Simulation summary

Compound & Symmetry & Case & Method & Remark & Result \\
\hline
Al adatom on bare RuO2(110) & - & - & r2SCAN+rVV10 & this method missed its lab check on metal adatoms; the slab's magnetism may be an artefact & energy of adsorption from the free atom (negative for stable adsorption) -4.953 eV \\
gaseous PbO & - & name: lead monoxide & binary-encounter-Bethe (BEB) theory on Hartree-Fock orbitals with an ωB97M-V threshold & not checked against measurements; its ionization threshold is unsure; too low, as an outer core shell is left out & ionization rate constant Kiz for Maxwellian electrons at Te = 2 eV 3.8e-16 m³/s; ionization rate constant Kiz for Maxwellian electrons at Te = 3 eV 2.5e-15 m³/s; ionization rate constant Kiz for Maxwellian electrons at Te = 5 eV 1.3e-14 m³/s \\
Hf2Si2O5N2 (amorphous) & - & reaction Si-O + H2 → Si-H + H-O of one molecule with one Si-O bond, at one 1.59 Å bond picked as typical, with the attacked Si bonded to 2 O and 2 N, and the leaving O to 1 Si and 1 Hf at an angle of 171° to the bond & PBE0-D3(BJ) on r2SCAN+rVV10 geometries & a learned potential made the glass & computed band gap at Γ of the host cell before the molecule is added 4.85 eV; computed zone-center band gap of the supercell with the intact molecule next to the reaction site 4.85 eV \\
osmium (Os) & P63/mmc, no. 194 & C at a vacancy trap site, C next to 5 Os, including the vacancy's formation, C taken from CH4 with release of H2 & r2SCAN & not checked against measurements & solution energy without ZPE correction 6.02 eV; E_sol (with ZPE) 5.46 eV \\
Ge dangling bond (backed by two O and one Ge) with added Cl near the interface of GeO2 on Ge(001) (model 2) & - & 1.2 Å into the amorphous GeO2 from interface 1 & HISS & one site in one model; shallow levels aren't counted; a lower structure may be missing & thermodynamically stable charge state across the entire band gap of Ge 0.00 e \\
wurtzite ZnO & P63mc & Sc migration by the vacancy mechanism, path: the lowest for long-range travel within one plane, on Zn's site, paired with a vacancy of Zn, charge -1 & HSE06 & a rival form or path lies close; not checked against measurements & lowest principal value of the elastic dipole difference, saddle point minus orientation-averaged ground state (positive = expansive) -1.5 eV; ΔP2 (ΔP1 ≤ ΔP2 ≤ ΔP3), principal values of the saddle-point elastic dipole minus the orientation-averaged ground-state dipole, positive = expansive 2.0 eV; ΔP_max, largest principal elastic dipole of the transition state after subtracting the orientation-averaged ground-state dipole (positive for dilatation of the crystal) 6.2 eV \\
titanium (Ti) & P63/mmc, no. 194 & argon hopping between interstitial positions & PBEsol on rescaled r2SCAN geometries & not checked against measurements & Em (3D diffusion, without ZPE) 1.00 eV; 3D diffusion barrier with r2SCAN zero-point correction 0.98 eV \\
gaseous MgCpBr & - & name: bromo(cyclopentadienyl)magnesium & binary-encounter-Bethe (BEB) theory on G0W0 levels//ωB97X-D3(BJ) & not checked against measurements & electron energy E_max at peak ionization cross section 65 eV \\
WSe2 & - & recoiling Se atom, 2H polytype, bonded to 3 W, 150-atom cell at 0 K, at r2SCAN+rVV10's lattice, kicked along [-0.18 -0.82 1 0.12], 50° from pointing at a bonded neighbour, on a line that passes 0.8 Å from the W atom 4.1 Å ahead, one trajectory after a recoil of 51.4 eV & RPBE on r2SCAN geometries & not checked against measurements & stored energy E_stored of the displacement damage after structural relaxation 6.70 eV \\
the aqueous cleavage of the Ga-O bond of Ga(OH)2(H2O)-OZn(OH)(H2O)2 (a cluster model of an oxide of In, Ga, Zn or Sn, such as IGZO or ITO) by OH⁻ & - & 3 further explicit waters, etchant at 1 mol/L, hydrolysis & r2SCAN-D4/SMD//B3LYP-D4 & this method missed its lab check; the change with temperature is unreliable; the metal has fewer neighbors than in many solids, so may react far more easily than its film; the metal may hold too few waters; ωB97M-V's barriers on metals are below measured ones; forms with a further bridge, which can be much lower, were left out & log10 of the per-bond transition state theory rate in s⁻¹ at 80 °C in 1 M etchant 9.1 \\
solid Cr(C14H16)(CO)3 (C14H16 has SMILES C=C(C)CC1=C(C)Cc2ccccc21) & - & molecular crystal, space group P21/c, 4 formula units per primitive cell & r2SCAN-D4//rev-vdW-DF2 & the same calculation in rev-vdW-DF2 missed its lab check on differences between like compounds & ΔE_sub (static, no vibrations) 124.0 kJ mol⁻¹; estimated sublimation enthalpy ΔH_sub at 298 K (static ΔE_sub − 2RT) 119.1 kJ mol⁻¹; D4 term of the sublimation energy excluding zero-point and thermal effects 68.4 kJ mol⁻¹ \\
rhodium monosilicide (RhSi) & Pnma, no. 62 & beryllium diffusing by the vacancy mechanism, on Si's site, paired with a vacancy of Si, axes b < a < c & PBEsol on r2SCAN geometries & not checked against measurements & solute–vacancy binding energy (positive = attractive) 0.02 eV \\
Ni segregated to the coincidence interface between Ru(0001) and Ta-terminated TaN(0001) in the WC structure & - & one solute atom per 1.01 nm², matched at 16:13 surface cells, rotated by 13.9°, TaN strained by 2.2% and 2.2% & r2SCAN & not checked against measurements; an idealized interface, with no sites tried inside the TaN; the host has moments that may be an artifact; the conductor would break within itself first & ΔE_seg^s, bulk Ru substitutional site → Ru fracture surface (negative if segregation is favored) -0.41 eV \\
trinickel aluminide (Ni3Al) & Pm-3m, no. 221 & bromine trapped by the aluminum vacancy, Br next to 12 Ni & r2SCAN & run without spin, though r2SCAN would give the crystal moments; rough, from a coarse k-mesh & trace of the relaxation volume tensor 6.0 Å^3 \\
hexagonal lanthanum(III) oxide & P-3m1, no. 164 & C_La center, net spin 2 μB at charge +3 and 1 μB at charge +2 & DD-r2SCAN & the same atoms are lower as another defect; the host also self-traps holes; such barriers missed their lab check, and real ones can be far lower & classical hole-capture energy barrier from the crossing of the configuration-coordinate curves, initial charge +2 0.00 eV; Marcus activation energy for hole capture by the defect in charge state +2 0.01 eV \\
adsorbate-free Au(111) & - & Al atom (in C2H6Al; bonded to 2 C, and to 2 Au of the surface) of the adsorbed product of the step AlMe3 → AlMe2* + Me*, coverage 0.86 per nm² & r2SCAN ΔSCF on r2SCAN+rVV10 geometries & its lab check passed, but had no case like this; the real surface's full reconstruction is left out; its calibration, in a metal, may not carry over; the product may have lower forms & Al 2p3/2 core-level binding energy relative to EF (calibrated against one experimental peak) 72.40 eV \\